Calculated properties

tetragonal Pd9Fe2Mn (P4/mmm), at the lattice parameters of MnFe2Ni9; LDA (VWN); magnetization M 0.97 μB per atom
hexagonal InAg (P-6m2), under uniaxial strain of +2% in the [11-20] direction, other dimensions fixed; DFT-PBEsol; D(E) averaged from about 0.2 eV below to about 0.2 eV above E_F 0.298 states/eV per atom; strain energy per atom 2.227 meV per atom; longitudinal stress in uniaxial tension (+) or compression (−) 1.706 GPa
rhombohedral AlZnScO4 (R3m); PBEsol+U; calculated VBM–CBM gap 3.67 eV
rhombohedral Si7Ge3Sn4 (R3m), at 1.5 GPa; DFT (r2SCAN); calculated VBM–CBM gap 0.00 eV
monoclinic NiPdGe2 (P21/m), +3% equibiaxial strain in (001); DFT (LDA); longest Ni bond length in the first coordination shell 2.940 Å; relative change in the (001) interplanar spacing -3.604 %
In4P3As (R-3m), -2.4% biaxial strain in the (10-10) plane; WC; D(E) averaged from about 0.2 eV below to about 0.2 eV above E_F 0.477 states/eV per atom
orthorhombic CdCa2Sb (Amm2); DFT (LDA); cell volume per atom 27.8 Å³ per atom
rhombohedral HgCd6Te7 (R3m); DFT-PBE (remark: doubtful: the gap is so narrow that the bands may be inverted); directional harmonic mean hole mass ⟨1/m_h*⟩⁻¹ 0.078 m_e